Q: What does r2SCAN+rVV10 give for C22H28K2O14 (No. 2)?
A: The K 3p PDOS per atom integrated over occupied states is 6.0, the barycentre of the filled part of the K 3p band referenced to the valence band edge Ev is -10.97 eV, the H 1s PDOS per atom integrated over occupied states is 0.5, the barycentre of the filled part of the H 1s band referenced to the valence band edge Ev is -5.81 eV, the C 2p PDOS per atom integrated over occupied states is 2.7 and the barycentre of the filled part of the C 2p band referenced to the valence band edge Ev is -4.44 eV.